{"compound": "tetragonal YRu2Si2", "space_group": "No. 139", "system": "neutral ruthenium-on-yttrium antisite (Ru_Y), cell size N_atoms = 25", "method": "r2SCAN", "mean outward displacement of first-shell atoms from the defect site [angstrom]": -0.006, "maximum atomic displacement in the host lattice [angstrom]": 0.083}
{"compound": "rhombohedral CdZnSeTe(11-20) slab", "space_group": "No. 160", "system": "6.6 Å thin film", "method": "PET-OMAD-S (machine-learned potential)", "surface energy per unit area [J m-2]": 0.34}
{"compound": "alpha-cristobalite-like CO2(100) slab", "space_group": "No. 92", "system": "4.0 Å thin film", "method": "LDA", "surface energy per unit area [J m-2]": -0.14}
{"compound": "α-Si3N4", "space_group": "No. 159", "system": "substitutional boron impurity at the silicon site (B_Si) (site 2 of 2), 1 in every 12 substituted", "method": "PBE", "remark": "doubtful", "total spin moment ms of the cell [μB]": 0.458, "largest atomic spin magnetic moment [μB]": 0.078}
{"compound": "orthorhombic ordered In0.75Al0.25P", "space_group": "No. 25", "method": "PBE", "cell parameter a [angstrom]": 4.130, "cell length b [angstrom]": 8.271, "lattice parameter c [angstrom]": 5.838}
{"compound": "monoclinic Ge4STe2Se", "space_group": "No. 6", "method": "rVV10", "remark": "doubtful: the cell and its end members may not have kept one structure", "excess enthalpy over a mechanical mixture of Pm Ge4SSe3 and Pm Ge4STe3 [meV atom⁻¹]": 26.93}
{"compound": "HfZrSn4S8Se4", "space_group": "Cm", "method": "r²SCAN+rVV10", "remark": "doubtful: it includes the strain energy of another functional's geometry", "excess enthalpy over a mechanical mixture of P3m1 HfSn2S4Se2 and P3m1 ZrSn2S4Se2 [meV atom⁻¹]": 0.023}
{"compound": "Ti", "space_group": "P6/mmm", "system": "(10-10) surface, 14.5 Å film", "method": "SevenNet-l3i5 (machine-learned potential)", "surface energy per unit area [J m-2]": 1.63, "expt.": "Ti (P63/mmc): mean surface energy 1.7 J/m²"}
{"compound": "rhombohedral Na2TiWO6", "space_group": "No. 146", "method": "CHGNet 0.3.0 (machine-learned potential)", "volume [Å³ per atom]": 11.7}
{"compound": "monoclinic GeSi2N4", "space_group": "No. 9", "method": "GFN1-xTB (tight binding)", "volume [Å³ per atom]": 10.9}
{"compound": "monoclinic PbSnO2", "space_group": "No. 11", "system": "two-dimensional crystal, thickness of 2 layers", "method": "HSE06@PBE", "calculated E_gap [eV]": 2.01}
{"compound": "trigonal Ti3CN2", "space_group": "No. 164", "system": "substitutional oxygen impurity at the nitrogen site (O_N), 1 in every 8 substituted", "method": "PBE", "electronic DOS in a window of about ±0.4 eV centered on the Fermi energy [states/eV per atom]": 0.393}
{"compound": "Ga2SbBi", "space_group": "R3m", "system": "(11-20) surface, 8.9 Å film", "method": "PBEsol", "valence band maximum below the vacuum level [eV]": 4.31}
{"compound": "monoclinic BiSb3Se2Te4", "space_group": "No. 6", "method": "PBE+D3(BJ)", "average interlayer spacing [angstrom]": 9.761}
{"compound": "LuReNiAl", "space_group": "F-43m", "system": "neutral Lu-on-Re antisite, 32-atom cell, from the pure elements", "method": "PBEsol", "E_form [eV]": -0.29}
{"compound": "AlPS3", "system": "two-dimensional crystal", "method": "RPBE", "remark": "doubtful: it includes the strain energy of another functional's geometry", "formation energy from the elements [eV atom⁻¹]": -0.35}
{"compound": "tetragonal TeSe(001) slab", "space_group": "No. 123", "system": "9.4 Å thin film", "method": "MS2", "work function [eV]": 4.42}
{"compound": "monoclinic Sr4HfZrO8", "space_group": "No. 10", "method": "PBE", "formation energy from the elements [eV atom⁻¹]": -3.15}
{"compound": "β-tin-type InSb", "space_group": "I-4m2", "system": "(100) surface, 14.5 Å film", "method": "PBE", "work function [eV]": 4.13, "expt.": "InSb (F-43m): work function 4.77 eV (300 K, photoelectric emission)"}
{"compound": "monoclinic Nb2Se3(010) slab", "space_group": "No. 11", "system": "3.4 Å thin film", "method": "PET-OMAD-S (machine-learned potential)", "surface energy per unit area [J m-2]": 0.82}
{"compound": "triclinic SnSi2S2O4", "space_group": "No. 1", "method": "PBEsol", "volume [Å³ per atom]": 17.9}
{"compound": "orthorhombic Mg2Y4Ge3Sb", "space_group": "No. 38", "method": "PBEsol", "electronic DOS in a window of about ±0.4 eV centered on the Fermi energy [states/eV per atom]": 0.337, "excess enthalpy over a mechanical mixture of P4/mbm MgY2Ge2 and P4/mbm MgY2Sb2 [meV atom⁻¹]": 28.14}
{"compound": "trigonal TaWS2Se2", "space_group": "No. 156", "method": "PBE+D3(BJ)", "cell parameter a [angstrom]": 3.286, "lattice parameter c [angstrom]": 24.77}
{"compound": "triclinic Zr8C3N5", "space_group": "No. 1", "system": "neutral carbon-site vacancy (V_C) (site 3 of 3), 32-atom supercell, referenced to the pure elements", "method": "PBEsol", "E_form [eV]": 1.34}
{"compound": "rhombohedral ordered Hf0.5Ti0.5C", "space_group": "No. 166", "system": "substitutional niobium impurity at the hafnium site (Nb_Hf), 25% Nb doping", "method": "PBE", "electronic DOS in a window of about ±0.4 eV centered on the Fermi energy [states/eV per atom]": 0.193}
{"compound": "Ti2Ga", "system": "slab model of the (10-10) surface, thickness ≈ 8 Å, Sn substituted for the outermost Ga", "method": "PBEsol", "average distance from each atom to its closest neighbor [angstrom]": 2.591, "thickness t measured between outermost atomic centres [angstrom]": 7.051, "nearest-neighbor distance between a substituted site and the rest of the film [angstrom]": 2.713}
{"compound": "orthorhombic ordered Sn0.5Si0.5O2(010) slab", "space_group": "No. 65", "system": "9.8 Å thin film", "method": "LDA", "CBM depth below vacuum [eV]": 6.16}
{"compound": "trigonal InGa2PAs2(11-20) slab", "space_group": "No. 156", "system": "10.3 Å thin film", "method": "PBE0", "calculated E_gap [eV]": 2.20}
{"compound": "GaP", "system": "slab model of the (110) surface, around 10 Å in thickness", "method": "HSE06@PBE", "calculated E_gap [eV]": 1.57}
{"compound": "HfZrTi2O8", "space_group": "P2", "method": "BLYP", "excess enthalpy over a mechanical mixture of P2/c ZrTiO4 and P2/c HfTiO4 [meV atom⁻¹]": 0.089}
{"compound": "Si", "space_group": "P-1", "system": "neutral Si vacancy (site 3 of 4), 32-atom cell, from the pure elements", "method": "spline MEAM (force field)", "E_form [eV]": 2.59}
{"compound": "rhombohedral ordered AlP0.5Sb0.5(11-20) slab", "space_group": "No. 160", "system": "4.1 Å thin film", "method": "PBEsol", "CBM depth below vacuum [eV]": 3.77}